Computed values

[r2SCAN] Ti2TaSi6 (space group C222, #21): resistivity at 300 K = 12.6 μΩ cm
[r2SCAN] Th2Ir4Ga3 (space group Cmce, #64): resistivity at 300 K = 80.3 μΩ cm
[r2SCAN] fluorite-type cobalt disilicide: resistivity at 300 K = 9.0 μΩ cm [observed: resistivity = 24 μΩ cm]
[r2SCAN] Zr6N5 (space group C2/m): resistivity at 300 K = 42.5 μΩ cm